Simulation summary

formula & space group & system & method & energy relative to the unstrained cell [meV/atom] & mean in-plane stress, positive in tension [GPa] \\
\hline
β-gallium(II) selenide & P6₃/mmc & (0001) in-plane biaxial strain of +0.8% & PET-OMat-S+D3(BJ) (machine-learned potential) & 1.082 & 0.865 \\